DFT results

Compound  expt.  Functional  Remark  Result
chalcopyrite magnesium germanium phosphide (001) deposited on cubic cadmium sulfide (100)  -  r2SCAN+rVV10  not checked against measurements  valence band offset Ev(MgGeP2) − Ev(CdS) 0.35 eV; conduction band offset Ec(MgGeP2) − Ec(CdS) 0.52 eV
cubic ScAuSn(100) deposited on tetragonal calcium hydride iodide (001)  -  r2SCAN+rVV10 with HSE06 band edges  -  valence band offset Ev(ScAuSn) − Ev(CaHI) 3.30 eV; conduction band offset Ec(ScAuSn) − Ec(CaHI) -0.46 eV
tetragonal Ba2HfS4(001) deposited on tetragonal calcium molybdate (101)  -  r2SCAN+rVV10 with HSE06 band edges  -  valence band offset Ev(Ba2HfS4) − Ev(CaMoO4) 2.46 eV; conduction band offset Ec(Ba2HfS4) − Ec(CaMoO4) -0.74 eV
F-43m InP(100) on Fd-3m Si(100)  the interface of Si with InP: valence band offset = 0.57 eV (in size, photoemission), conduction band offset = 0.41 eV (in size, (110) face, amorphous Si overlayer, photoemission)  r2SCAN+rVV10 with HSE06 band edges  -  valence band offset Ev(InP) − Ev(Si) -0.42 eV; conduction band offset Ec(InP) − Ec(Si) -0.15 eV
P42/nmc ZrO2(001) on Fd-3m Ge(100)  the interface of Ge with ZrO2: valence band offset = 3.36 eV (in size, XPS), conduction band offset = 1.76 eV (in size, XPS)  r2SCAN+rVV10 with HSE06 band edges  -  valence band offset Ev(ZrO2) − Ev(Ge) -4.45 eV; conduction band offset Ec(ZrO2) − Ec(Ge) 0.57 eV
Fddd Ag2SO4(011) on F-43m InP(110)  -  r2SCAN+rVV10 with HSE06 band edges  -  valence band offset Ev(Ag2SO4) − Ev(InP) -1.56 eV; conduction band offset Ec(Ag2SO4) − Ec(InP) 0.22 eV
tetragonal AlInAs2(100) [zincblende (110)] deposited on tetragonal AlInP2(100) [zincblende (110)]  -  r2SCAN+rVV10 with HSE06 band edges  not checked against measurements  valence band offset Ev(AlInAs2) − Ev(AlInP2) 0.58 eV; conduction band offset Ec(AlInAs2) − Ec(AlInP2) -0.21 eV
monoclinic bismuth oxide (10-1) deposited on cubic silicon(100)  -  r2SCAN+rVV10 with HSE06 band edges  -  valence band offset Ev(Bi2O3) − Ev(Si) -1.55 eV
anosovite-type tantalum(V) nitride (110) deposited on orthorhombic InGaN2(010) [wurtzite (10-10)]  -  r2SCAN+rVV10 with HSE06 band edges  -  valence band offset Ev(Ta3N5) − Ev(InGaN2) 0.35 eV; conduction band offset Ec(Ta3N5) − Ec(InGaN2) 0.99 eV
Fmmm Rb2P3(001) on P21/c ZrO2(11-1)  -  r2SCAN+rVV10 with HSE06 band edges  -  valence band offset Ev(Rb2P3) − Ev(ZrO2) 4.75 eV; conduction band offset Ec(Rb2P3) − Ec(ZrO2) 0.90 eV
F-43m AlSb(100) on I-42d CdSnAs2(100), fit 3  -  hybrid DFT (HSE06)  not checked against measurements  valence band offset Ev(AlSb) − Ev(CdSnAs2) 0.18 eV; conduction band offset Ec(AlSb) − Ec(CdSnAs2) 1.54 eV
orthorhombic silver thiophosphate (100) deposited on cubic boron phosphide (110)  -  r2SCAN+rVV10 with HSE06 band edges  -  valence band offset Ev(Ag3PS4) − Ev(BP) -0.69 eV; conduction band offset Ec(Ag3PS4) − Ec(BP) -0.34 eV
cubic lead titanate (100) deposited on trigonal zirconium diselenide (0001)  -  r2SCAN+rVV10 with HSE06 band edges  -  valence band offset Ev(PbTiO3) − Ev(ZrSe2) -0.45 eV; conduction band offset Ec(PbTiO3) − Ec(ZrSe2) 1.41 eV
orthorhombic GeAsSe(001) deposited on silicon carbide (100) (F-43m)  -  r2SCAN+rVV10 with HSE06 band edges  -  valence band offset Ev(GeAsSe) − Ev(SiC) 0.93 eV; conduction band offset Ec(GeAsSe) − Ec(SiC) 0.98 eV
monoclinic gallium(III) selenide (010) deposited on trigonal silicon nitride (10-10)  -  r2SCAN+rVV10 with HSE06 band edges  -  valence band offset Ev(Ga2Se3) − Ev(Si3N4) 1.85 eV; conduction band offset Ec(Ga2Se3) − Ec(Si3N4) -2.23 eV
F-43m AlP(111)A on P63mc ZnS(0001)B [4H polytype]  -  r2SCAN+rVV10 with HSE06 band edges  -  valence band offset Ev(AlP) − Ev(ZnS) 0.34 eV; conduction band offset Ec(AlP) − Ec(ZnS) -0.84 eV
orthorhombic lanthanum gallate (110) deposited on trigonal barium antimonate (11-20)  -  r2SCAN+rVV10 with HSE06 band edges  -  valence band offset Ev(LaGaO3) − Ev(BaSb2O6) 0.85 eV; conduction band offset Ec(LaGaO3) − Ec(BaSb2O6) 1.49 eV
trigonal germanium dioxide (10-11) deposited on NaCl-type lutetium nitride (100)  -  r2SCAN+rVV10 with HSE06 band edges  -  valence band offset Ev(GeO2) − Ev(LuN) -3.13 eV; conduction band offset Ec(GeO2) − Ec(LuN) 1.23 eV
trigonal Hf2N2S(0001) deposited on hexagonal gallium nitride (10-10)  -  r2SCAN+rVV10 with HSE06 band edges  -  valence band offset Ev(Hf2N2S) − Ev(GaN) 0.76 eV; conduction band offset Ec(Hf2N2S) − Ec(GaN) -0.69 eV
Pnnm InS(101) on Immm Na2PtO2(011)  -  r2SCAN+rVV10 with HSE06 band edges  -  valence band offset Ev(InS) − Ev(Na2PtO2) -0.90 eV; conduction band offset Ec(InS) − Ec(Na2PtO2) -2.20 eV
orthorhombic lead(II) oxide (100) deposited on rhombohedral KLaTe2(0001)  -  r2SCAN+rVV10 with HSE06 band edges  -  valence band offset Ev(PbO) − Ev(KLaTe2) -2.26 eV; conduction band offset Ec(PbO) − Ec(KLaTe2) -1.32 eV
cubic indium phosphide (110) deposited on cubic cadmium sulfide (110)  the interface of InP with CdS: valence band offset = 0.77 eV (InP's edge is the higher, (110) face, crystalline CdS on InP(110), photoemission)  r2SCAN+rVV10 with HSE06 band edges  -  valence band offset Ev(InP) − Ev(CdS) 0.88 eV
cubic zinc telluride (110) deposited on tetragonal copper gallium telluride (110)  -  hybrid DFT (HSE06)  -  valence band offset Ev(ZnTe) − Ev(CuGaTe2) -0.43 eV
tetragonal Si3Ge(110) [diamond structure (100)] deposited on tetragonal zinc silicon arsenide (100), fit 3  -  r2SCAN+rVV10 with dielectric-dependent hybrid r2SCAN band edges  not checked against measurements  valence band offset Ev(Si3Ge) − Ev(ZnSiAs2) 0.00 eV; conduction band offset Ec(Si3Ge) − Ec(ZnSiAs2) -0.97 eV
tetragonal cadmium germanium arsenide (110) deposited on tetragonal AlInP2(112) [zincblende (110)]  -  r2SCAN+rVV10  not checked against measurements  valence band offset Ev(CdGeAs2) − Ev(AlInP2) 0.61 eV; conduction band offset Ec(CdGeAs2) − Ec(AlInP2) -1.07 eV
cubic indium phosphide (100) deposited on cubic gallium arsenide (100), fit 2  -  r2SCAN+rVV10 with HSE06 band edges  -  valence band offset Ev(InP) − Ev(GaAs) -0.44 eV
P43212 ZnP2(001) on P-3m1 TiS2(0001)  -  r2SCAN+rVV10 with HSE06 band edges  -  valence band offset Ev(ZnP2) − Ev(TiS2) -0.30 eV; conduction band offset Ec(ZnP2) − Ec(TiS2) 1.22 eV
Fm-3m PbS(100) on P42/mnm SnO2(100)  -  r2SCAN+rVV10 with HSE06 band edges  -  valence band offset Ev(PbS) − Ev(SnO2) 3.76 eV
orthorhombic Na2PtO2(011) deposited on orthorhombic AlGaN2(010) [wurtzite (10-10)]  -  r2SCAN+rVV10 with HSE06 band edges  -  valence band offset Ev(Na2PtO2) − Ev(AlGaN2) -0.13 eV; conduction band offset Ec(Na2PtO2) − Ec(AlGaN2) -1.33 eV
cubic lead selenide (110) deposited on tetragonal niobium dioxide (100)  -  r2SCAN+rVV10 with HSE06 band edges  -  valence band offset Ev(PbSe) − Ev(NbO2) 0.13 eV
hexagonal indium nitride (10-10) deposited on silica(110) (I-42d)  -  r2SCAN+rVV10 with HSE06 band edges  -  valence band offset Ev(InN) − Ev(SiO2) 2.61 eV; conduction band offset Ec(InN) − Ec(SiO2) -4.53 eV
trigonal strontium metaantimonate (10-12) deposited on cubic silver chloride (100)  -  r2SCAN+rVV10 with HSE06 band edges  -  valence band offset Ev(SrSb2O6) − Ev(AgCl) -2.15 eV; conduction band offset Ec(SrSb2O6) − Ec(AgCl) 0.34 eV